According to PBEsol, a neutral Ge-on-Ni antisite in NiGe2 (Fm-3m) (24-atom cell) has a density of states N(E) averaged over approximately EF ± 0.4 eV of 0.390 states/eV per atom.
According to optB88-vdW, CuAg5Sn2Sb2 (Pm) has a density of states N(E) averaged over approximately EF ± 0.4 eV of 0.377 states/eV per atom.
At the HISS level, the Vac_C[0] defect in Sc2Mn2CSi2 (I4/mmm) (35-site supercell) shows a density of states N(E) averaged over approximately EF ± 0.4 eV of 0.270 states/eV per atom, a spin polarization P close to the Fermi level of 29.15 %, a M_tot per cell of 39.88 Bohr magnetons and a largest local magnetic moment (spin contribution) of 3.338 Bohr magnetons.
At the TM level, a neutral B interstitial in Y3Au2Al (P4/mmm) (24-atom cell) shows a density of states N(E) averaged over approximately EF ± 0.4 eV of 0.592 states/eV per atom.